reaction Ru(CH3)(Cp)* → Ru(CH3)* + (Cp)* on Ru(0001) by rev-vdW-DF2 (remark: this method missed its lab check; DFT didn't follow the whole path) => activation energy from the adsorbed reactant 0.44 eV
N_O defect in a-In-Ga-O (In/Ga = 3/1), O site, first coordination shell in the undefected structure: 3 In at 2.14, 2.19, 2.28 Å by HSE06 (remark: a learned potential made the glass; not checked against measurements, and a related check on crystals missed; one site in one model) => reaction energy ΔE for V_O (charge 0) + ½N2 → filled site (charge -1) with EF at the conduction band minimum (negative if favourable) 0.94 eV, reaction energy ΔE for V_O (charge +2) + ½N2 → filled site (charge -1) with EF at the conduction band minimum (negative if favourable) 1.25 eV
bare Mo(110), ordered monolayer of the sulfonic acid C8H18O3S (R-SO3H → RSO3* + ½ H2, R = octyl), 3.58 molecules per nm², 1 per cell by r2SCAN+rVV10 on rev-vdW-DF2 geometries (remark: not checked against measurements) => reaction energy per molecule relative to the uncoated surface and gas-phase molecules (negative = favorable) -3.25 eV, bare-surface work function Φ0 4.76 eV
amorphous In-Ga oxide (In:Ga = 1:2), O atom (bonded to 1 In and 3 Ga; to 1 In and 2 Ga without the defect; 2.92 Å from the defect) at an O vacancy holding one H (charge +1; as H on metal; the missing O was bonded to 2 In and 2 Ga; nearest metals Ga at 1.8 Å, Ga at 2.2 Å, In at 2.3 Å, In at 2.7 Å and Ga at 3.5 Å) by HSE06 on r2SCAN geometries (remark: such values missed their lab check; a learned potential made the glass; includes a lasting rearrangement of the glass; the sign means little, as η is near 1) => electric quadrupole coupling constant C_Q of the O-17 nucleus -3.34 MHz
clean Pt(111) single-crystal surface, ordered monolayer of the thiol C6H6S (R-SH → RS* + ½ H2, R = phenyl) by r2SCAN+rVV10 on rev-vdW-DF2 geometries (remark: not checked against measurements; a small difference, which magnifies errors) => reaction energy ΔEr per molecule inserted into the monolayer (from 3.75 to 4.28 molecules/nm², negative if downhill) -0.6 eV, reaction energy ΔEr per molecule inserted into the monolayer (from 4.28 to 5.00 molecules/nm², negative if downhill) -0.9 eV
polar orthorhombic (Pca21) Hf0.5Zr0.5O2 with La on 3.12% of the cation sites, Ga on 3.12% of the cation sites and compensating vacancies on 1.56% of the O sites, stress-free, one quasi-random Hf15Zr15LaGaO63 cell, uniform polarization reversal through the tetragonal structure by HSE06 on r2SCAN+rVV10 geometries (remark: not checked against measurements; the tetragonal structure is distorted) => polarization switching barrier 39.7 meV per formula unit
Si4O5N2-on-silicon system with (001) substrate orientation, Si atom (bonded to 1 O at 1.63 Å and 3 Si at 2.31 to 2.35 Å; bonded to the added O; 1.1 Å into the Si from the interface) at a Si dangling bond (backed by three Si, a model of the Pb1 centre) with added OH (charge 0; 0.1 Å into the amorphous Si4O5N2 from the interface) in a stack by PBEsol ΔSCF on HSE06 geometries (remark: atoms' shifts narrowly missed their lab check; one small model of the interface; the frozen core made Si's shifts 12% too large in test molecules) => silicon 2p core-electron binding energy relative to its average inside the Si with the defect absent 0.42 eV, Si 2p initial-state shift with respect to the average binding energy in the interior of the silicon without the defect -0.03 eV, Si 2p BE shift due to core-hole screening, relative to the mean line inside the Si in the absence of the defect 0.45 eV
uncovered (111) face of iridium, C atom (bonded to O and 2 C, and to Ir of the surface; C-O 1.39 Å, C-C 1.49 to 1.53 Å, C-surface Ir 2.15 Å) of intact adsorbed hexafluoroacetylacetone (enol), adsorbed at an areal density of 0.98/nm² by r2SCAN ΔSCF on r2SCAN+rVV10 geometries (remark: not checked against measurements) => core-level C 1s binding-energy shift (relative to C bonded to O and 2 C in gaseous Hhfac, 1.23, 1.43 and 1.54 Å from its heavy neighbours, after adding the adsorbate-free surface's work function) -3.55 eV, initial-state part of the C 1s shift (relative to C bonded to O and 2 C in gaseous Hhfac, 1.23, 1.43 and 1.54 Å from its heavy neighbours, after adding the adsorbate-free surface's work function) -0.42 eV, final-state (screening) part of the C 1s shift (relative to C bonded to O and 2 C in gaseous Hhfac, 1.23, 1.43 and 1.54 Å from its heavy neighbours, after adding the adsorbate-free surface's work function) -3.13 eV